{"compound": "single adatom of Ru on Cu(100) with one quarter of its top-layer sites taken by Ta", "method": "r2SCAN+rVV10", "remark": "the added element's arrangement is assumed", "d_min(adatom–Ta) at the saddle point of the lowest-energy hopping path [Å]": 2.20, "saddle-point height over the outermost atom of the clean surface, lowest-energy hopping path [Å]": 1.66, "net Bader charge at the saddle point of the lowest-energy hopping path [e]": -0.32, "absolute Hirshfeld spin moment of the adatom at the saddle point of the easiest hop [μ_B]": 0.92}
{"compound": "a single Mo adatom on Ta(110) with Zn in a quarter of its top layer", "method": "r2SCAN+rVV10", "remark": "the added element's arrangement is assumed", "d_min(adatom–Ta) at the saddle point of the lowest-energy hopping path [Å]": 2.39, "saddle-point height over the outermost atom of the clean surface, lowest-energy hopping path [Å]": 1.74, "net Bader charge at the saddle point of the lowest-energy hopping path [e]": -0.26, "absolute Hirshfeld spin moment of the adatom at the saddle point of the easiest hop [μ_B]": 1.95}
{"compound": "a single Co adatom on one layer of pseudomorphic Ta on Mo(110)", "method": "r2SCAN+rVV10", "remark": "functionals disagree on its spin; the added element's arrangement is assumed", "shortest distance to an Ta atom at the most stable adsorption site [Å]": 2.46, "adsorption height at the most stable site, measured from the clean surface's topmost atom [Å]": 1.83, "Bader charge at the preferred adsorption site [e]": -0.49, "abs(ms) of the adatom from Hirshfeld partitioning, lowest-energy adsorption site [μ_B]": 1.76}
{"compound": "isolated Zn atom adsorbed on the bare Ta termination of θ-TaN(0001)", "method": "rev-vdW-DF2", "shortest distance to an Ta atom at the most stable adsorption site [Å]": 2.70, "adsorption height at the most stable site, measured from the clean surface's topmost atom [Å]": 2.08, "Bader charge at the preferred adsorption site [e]": -0.16, "abs(ms) of the adatom from Hirshfeld partitioning, lowest-energy adsorption site [μ_B]": 0.00}